Formula; Symmetry; Case; Method; Remark; Result
monoclinic Cu5Pt; C2/m; -; r2SCAN; -; mean density of states in a window of roughly ±0.2 eV centred on E_F 0.302 states/eV per atom
hexagonal InNbTiC; P6_3mc; -; r2SCAN; -; mean density of states in a window of roughly ±0.2 eV centred on E_F 0.320 states/eV per atom
CoFeTe2; -; sheet, +0.75% equibiaxial in-plane strain; r2SCAN; doubtful; "mean density of states in a window of roughly ±0.2 eV centred on E_F 0.504 states/eV per atom; ΔE vs. the undeformed cell 0.273 meV per atom; mean in-plane stress (σ_xx + σ_yy)/2 (negative in compression) 0.511 N/m"
hexagonal Ti2P; P-62m; -; PBEsol; -; mean density of states in a window of roughly ±0.2 eV centred on E_F 0.849 states/eV per atom